Calculated properties

Formula  Symmetry  System  Functional  Calculated band gap [eV]
K$_2$GeCl$_6$  I4/m, tetragonal  under +1.5% shear between [100] and [001]  GW (G₀W₀@PBEsol)  4.58
PtN$_2$O$_2$  R$\bar{3}$m, rhombohedral  ε$_{biax}$ = +4.5% in the (0001) plane  DFT (LDA)  1.16
SrCaTe2  R-3m  -  B3LYP  2.88
MgZrRuAg  P4mm, tetragonal  at the lattice parameters of MgZrRuRh  DFT (PBEsol)  0.00